tetragonal Cs2O12SrV4 [P4/mmm, No. 123]; AM05; theoretical direct band gap: 2.608 eV
trigonal CdTe3Zn2 [P3m1, No. 156], +1% uniaxial deformation along [1-100]; HSE06@PBE; theoretical direct band gap: 1.435 eV
tetragonal O2PbSn [P4/nmm, No. 129]; vdW-DF-C09; theoretical direct band gap: 1.595 eV
Ge2Sc2Te5 [P-3m1], -1% biaxial strain in the (0001) plane; r²SCAN; theoretical direct band gap: 0.737 eV
rhombohedral B6N5P [R3, No. 146], -3.6% (0001) biaxial strain; GW (G0W0 from PBEsol); theoretical direct band gap: 4.628 eV
orthorhombic O9TeW2 [Cmmm, No. 65]; HSE06@PBE; theoretical direct band gap: 3.073 eV
wurtzite cadmium(II) selenide [P6_3mc, No. 186], +2.4% biaxial strain in (0001), no Poisson relaxation; PBE+D3(BJ); theoretical direct band gap: 0.533 eV [experiment: unstrained CdSe (P63mc): band gap 1.7 eV (bulk)]
monoclinic Hf2Li6O7 [C2/c, No. 15], -1.5% (001) biaxial strain; HSE06@PBE; theoretical direct band gap: 5.955 eV
monoclinic molybdenum sulfoselenide (MoSeS) [C2/m, No. 12]; HSE06@PBE; theoretical direct band gap: 1.931 eV
tetragonal ordered CdSe0.4Te0.6 [I-4m2, No. 119], under +3.6% shear between [110] and [001]; HSE; theoretical direct band gap: 1.358 eV
InGaAl4N6 [Cm]; HSE06@PBE; theoretical direct band gap: 3.532 eV
PbAs2S2Te2 [R-3m]; HSE; theoretical direct band gap: 0.743 eV
Ga2AlP3 [P3m1]; PBE0@PBE; theoretical direct band gap: 3.289 eV
Na3Cl2Br [P-6m2], -1.5% biaxial strain in the (0001) plane; r²SCAN; theoretical direct band gap: 4.790 eV
trigonal ordered CdSe0.5Te0.5 [P3m1, No. 156], +1.5% (0001) biaxial strain; PBE+D2; theoretical direct band gap: 0.201 eV
orthorhombic CO6Si2 [C222, No. 21]; HSE06@PBE; theoretical direct band gap: 7.964 eV